Simulation summary

Ta₂Nb₂CN₃ [#38] by BEEF-vdW (remark: doubtful: it includes the strain energy of another functional's geometry) → formation energy -0.9 eV atom⁻¹
InAl5P4As2 [P3m1] by PET-MAD-S 1.6 (machine-learned potential) → formation energy -0.6 eV atom⁻¹